{"formula": "NaFeH3(11-20) surface", "sg": "P6_3/mmc", "case": "10.0 Å thick", "xc": "HSE06", "remark": "doubtful: the run may have ended in a false, metastable or unconverged electronic or spin state", "vacuum work function [eV]": 2.97}
{"formula": "Ni6BSn2", "sg": "Fm-3m", "case": "(111) surface, 8.7 Å film", "xc": "r²SCAN", "vacuum work function [eV]": 4.81}
{"formula": "Ti3V", "case": "(110) film, about 11 Å thick, with Zr for the outermost Ti", "xc": "GGA-PBEsol", "vacuum work function [eV]": 3.11}
{"formula": "W5As4(110) surface", "sg": "I4/m", "case": "20.3 Å thick", "xc": "GGA-PBEsol", "vacuum work function [eV]": 4.18}
{"formula": "TiCu8(110) surface", "sg": "I4/mmm", "case": "10.9 Å thick", "xc": "HSEsol", "vacuum work function [eV]": 4.39}
{"formula": "TaNbSn", "sg": "I4mm", "case": "(100) surface, 12.3 Å film", "xc": "HSE06", "vacuum work function [eV]": 3.89}
{"formula": "MoPtNi2(100) surface", "sg": "I-4m2", "case": "5.4 Å thick", "xc": "HSE06", "vacuum work function [eV]": 4.89}
{"formula": "HfTi2V2N5(110) surface", "sg": "I4/mmm", "case": "8.5 Å thick", "xc": "r²SCAN+SOC", "vacuum work function [eV]": 2.78}
{"formula": "Sc4Ga2O(100) surface", "sg": "I4/mmm", "case": "10.4 Å thick", "xc": "r²SCAN", "vacuum work function [eV]": 3.17}
{"formula": "La2Ni2In", "sg": "P4/mbm", "case": "(100) surface, 3.8 Å film", "xc": "GGA-PBEsol", "vacuum work function [eV]": 2.49}
{"formula": "Ca5Pd4Ag", "sg": "P4/mmm", "case": "(110) surface, 9.9 Å film", "xc": "r²SCAN", "vacuum work function [eV]": 2.95}
{"formula": "CN(010) surface", "sg": "Pnnm", "case": "13.2 Å thick", "xc": "BLYP+D3(BJ)", "remark": "doubtful", "vacuum work function [eV]": 4.04}
{"formula": "Zr2Zn3(100) surface", "sg": "Fdd2", "case": "9.3 Å thick", "xc": "HSE06", "vacuum work function [eV]": 3.70}
{"formula": "SnTe2", "sg": "P-3m1", "case": "(0001) surface, 17.1 Å film", "xc": "GGA-PBEsol", "vacuum work function [eV]": 4.95}
{"formula": "SrAg2GaS4(100) surface", "sg": "I-42m", "case": "6.7 Å thick", "xc": "HSE06", "vacuum work function [eV]": 6.56}
{"formula": "Zr3Ni(110) surface", "sg": "Cmcm", "case": "12.3 Å thick", "xc": "HSEsol", "vacuum work function [eV]": 3.48}
{"formula": "TaW2S3Se3", "sg": "Cm", "case": "nanosheet, 2 layers thick", "xc": "rVV10", "remark": "doubtful", "vacuum work function [eV]": 5.29}
{"formula": "BaPtAuBiSb", "sg": "P21/m", "case": "(010) surface, 9.6 Å film", "xc": "r²SCAN", "vacuum work function [eV]": 3.71}
{"formula": "ZrIrSi", "sg": "Pnma", "case": "(100) surface, 6.5 Å film", "xc": "vdW-DF2", "vacuum work function [eV]": 4.51}
{"formula": "La2PdNiCu(010) surface", "sg": "P2_1/m", "case": "6.2 Å thick", "xc": "r²SCAN", "vacuum work function [eV]": 3.03}
{"formula": "Ba2ZnIn", "sg": "Fm-3m", "case": "(110) surface, 11.6 Å film", "xc": "r²SCAN+SOC", "vacuum work function [eV]": 2.57}
{"formula": "YCuSb2", "sg": "P4/nmm", "case": "(100) surface, 6.4 Å film", "xc": "r²SCAN", "vacuum work function [eV]": 4.31}
{"formula": "Ti2TaMo2(0001) surface", "sg": "R-3m", "case": "9.2 Å thick", "xc": "GGA-PBEsol", "vacuum work function [eV]": 3.65}
{"formula": "Pt4GaSn(101) surface", "sg": "P4/mmm", "case": "6.8 Å thick", "xc": "r²SCAN", "vacuum work function [eV]": 4.69}
{"formula": "Sr4Mg3Ag(110) surface", "sg": "P4/mmm", "case": "5.7 Å thick", "xc": "r²SCAN", "vacuum work function [eV]": 2.60}
{"formula": "Au4Cu3(100) surface", "sg": "I4/mmm", "case": "5.8 Å thick", "xc": "r²SCAN", "vacuum work function [eV]": 4.75}
{"formula": "V2AlN(11-20) surface", "sg": "R-3m", "case": "4.3 Å thick", "xc": "r²SCAN", "vacuum work function [eV]": 3.93}
{"formula": "MoCoNi2", "case": "(001)-oriented slab, thickness ≈ 8 Å, indexed as {0001} in the underlying hexagonal cell", "xc": "LDA", "vacuum work function [eV]": 5.07}
{"formula": "Sc3Rh(110) surface", "sg": "Pnma", "case": "7.8 Å thick", "xc": "SG4", "vacuum work function [eV]": 3.51}
{"formula": "CuIn", "sg": "P6/mmm", "case": "(10-10) surface, 15.3 Å film", "xc": "r²SCAN", "vacuum work function [eV]": 4.40}
{"formula": "rock-salt GaTe", "sg": "Fm-3m", "case": "(001) surface, 14.5 Å film", "xc": "HSE06", "remark": "doubtful", "vacuum work function [eV]": 4.75}
{"formula": "SrMg2PtGa", "case": "(100)-oriented slab, thickness ≈ 9 Å, Si substituted for the outermost Ga", "xc": "HISS", "vacuum work function [eV]": 3.51}